Crystal, System, Theory, Remark, Ground-state IAO charge of C [e]
"SiO2 on the polar planes of SiC (4H polytype, model 4)", C atom (bonded to 2 H at 1.09 to 1.10 Å and 2 C at 1.61 Å; bonded to the added H; 0.5 Å into the 4H-SiC from the interface at the Si face (0001) of 4H-SiC) at a regular C-C bond with added 2 H (charge 0; 0.6 Å into the 4H-SiC from the interface at the Si face (0001) of 4H-SiC) in a stack, hybrid DFT (HSE06), "one small model of the interface; the named bond stays whole, and another breaks", -0.29